{"formula": "an O vacancy with added H near the interface of amorphous ZrO2 on amorphous Al2O3", "case": "0.9 Å into the amorphous Al2O3 from interface 1", "xc": "HSE06", "remark": "one site in one model; the passivant doesn't stay bonded at the defect; a nearby site is lower; a lower state of another sort isn't counted; includes a wider rearrangement of the stack; its depth differs with its charge; this method missed its lab check", "transition level above valence band of amorphous ZrO2 (+3/+1) [eV]": 2.98}